With DFT-PBE, we obtain for C1 Hf2 N2 V1 (Immm) (+2.4% biaxial strain parallel to (001), zero out-of-plane strain) (remark: doubtful) a mean nearest-neighbour (NN) spacing of 2.248 Å, a shortest N–neighbor distance in the first coordination shell of 2.248 Å and a distance from nitrogen to the furthest atom in its first coordination sphere of 2.287 Å.